## PdNiGaAs(0 1 0) slab in Pmn2_1, 5.6 Å film
DFT-r2SCAN results
surface formation energy: 1.2 J/m2